Simulation summary

compound  case  functional  remark  thermochemical threshold energy at 0 K [eV]
H atom elimination upon electron attachment to isolated SnH<sub>2</sub>(PH<sub>3</sub>) yielding SnH(PH<sub>3</sub>)⁻ as fragments held weakly together  -  r²SCAN-D4//ωB97X-D3(BJ)  not checked against measurements; a ground state's spin is unsure  1.81
gas-phase dissociative electron attachment e⁻ + CH2tBu → Me2C=CH2 + CH3⁻  parent molecule: neopentyl radical  r²SCAN-D4//ωB97X-D3(BJ)  not checked against measurements  0.97
gas-phase dissociative electron attachment e⁻ + AlMe(OtBu) → AlMe + OtBu⁻  -  ωB97M-V//ωB97X-D3(BJ)  not checked against measurements  1.51
dissociative electron attachment to gas-phase Pd(OAc)<sub>2</sub> forming OAc⁻ and Pd(OAc)  -  B2GP-PLYP-D3(BJ)//ωB97X-D3(BJ)  not checked against measurements  0.27
reaction SiF<sub>2</sub>(OH)(g) + e⁻ → SiF<sub>2</sub>(g) + OH⁺(g) + 2e⁻  -  ωB97M-V//ωB97X-D3(BJ)  not checked against measurements  16.17
gas-phase dipolar dissociation e⁻ + SeH(NH<sub>2</sub>) → SeH⁻ + NH<sub>2</sub>⁺ + e⁻  -  B2GP-PLYP-D3(BJ)//ωB97X-D3(BJ)  not checked against measurements  11.29
appearance of Cl⁺ from gaseous MoCl<sub>5</sub>(NCO) under electron impact (co-products: MoCl<sub>4</sub>(NCO) + 2 e⁻)  -  B2GP-PLYP-D3(BJ)//ωB97X-D3(BJ)  not checked against measurements  14.62
dissociative electron ionisation of an isolated Ta(SiH<sub>3</sub>)Cl<sub>4</sub> molecule into TaCl<sub>4</sub>⁺, neutral SiH<sub>3</sub> and 2 outgoing electrons  -  PBE0-D3(BJ)//ωB97X-D3(BJ)  not checked against measurements  9.02
gas-phase dissociative electron attachment e⁻ + Hdmae → NMe2 + CH2CH2OH⁻  parent molecule: 2-dimethylaminoethanol  r²SCAN-D4//ωB97X-D3(BJ)  not checked against measurements  2.54
Cl atom elimination upon electron attachment to isolated InCl<sub>2</sub>(OH<sub>2</sub>) yielding InCl(OH<sub>2</sub>)⁻ as fragments held weakly together  -  CCSD(T)//ωB97X-D3(BJ)  not checked against measurements  1.53
gas-phase ion-pair formation e⁻ + SiH2(SiMe3) → SiH2⁻ + SiMe3⁺ + e⁻  -  ωB97M-V//ωB97X-D3(BJ)  not checked against measurements  7.52
gas-phase dissociative ionization e⁻ + GeH3(OMe) → GeH3⁺ + OCH3 + 2 e⁻  -  r²SCAN-D4//ωB97X-D3(BJ)  not checked against measurements  11.58
appearance of Cl⁺ from gaseous MoCl<sub>4</sub>I under electron impact (co-products: MoCl<sub>3</sub>I + 2 e⁻)  -  r²SCAN-D4//ωB97X-D3(BJ)  not checked against measurements  15.14
ion-pair production in the gas phase (e + H<sub>2</sub>NCH<sub>2</sub>CH<sub>2</sub>NH<sub>2</sub> → NH<sub>2</sub>CHCH<sub>2</sub>NH<sub>2</sub>⁺ + H⁻ + e)  parent molecule: ethylenediamine  r²SCAN-D4//ωB97X-D3(BJ)  not checked against measurements  8.47
gas-phase dissociative electron attachment e⁻ + In(C5Me5)Me → InMe⁻ + C5Me5  -  B2GP-PLYP-D3(BJ)//ωB97X-D3(BJ)  not checked against measurements  1.01
gas-phase dissociative electron attachment e⁻ + GeH2MeCl → GeH2Cl + CH3⁻  -  CCSD(T)//ωB97X-D3(BJ)  not checked against measurements  3.36
the gas-phase dissociative ionization e⁻ + PH2Me → PH2⁺ + CH3 + 2 e⁻  -  ωB97M-V//ωB97X-D3(BJ)  not checked against measurements  12.74
dissociative electron attachment to gas-phase CuHCl yielding CuH⁻ + Cl  -  CCSD(T)//ωB97X-D3(BJ)  not checked against measurements  1.98
gas-phase DEA reaction InHCl + e⁻ → InH + Cl⁻  -  CCSD(T)//ωB97X-D3(BJ)  not checked against measurements  -0.91
gas-phase dissociative ionization e⁻ + SiH3(hmds) → SiH3⁺ + hmds + 2 e⁻  hmds: bis(trimethylsilyl)amido  B2GP-PLYP-D3(BJ)//ωB97X-D3(BJ)  not checked against measurements  12.65
dissociative electron attachment to gas-phase RhO(OH)<sub>2</sub> yielding Rh(OH)<sub>2</sub>⁻ + O  -  ωB97M-V//ωB97X-D3(BJ)  not checked against measurements; unsure, as CCSD(T) disagrees  1.55
H⁺ + Sr + 2e⁻ channel in the electron ionization of gas-phase SrH  -  ωB97M-V//ωB97X-D3(BJ)  not checked against measurements  15.10
appearance of H⁺ from gaseous C<sub>6</sub>HF<sub>5</sub> under electron impact (co-products: C<sub>6</sub>F<sub>5</sub> + 2 e⁻)  parent molecule: pentafluorobenzene  PBE0-D3(BJ)//ωB97X-D3(BJ)  -  18.56
gas-phase dissociative electron attachment e⁻ + 1,2,4,5-C6H2F4 → C6H2F3 (SMILES Fc1[c]cc(F)c(F)c1) + F⁻  parent molecule: 1,2,4,5-tetrafluorobenzene  r²SCAN-D4//ωB97X-D3(BJ)  not checked against measurements  1.92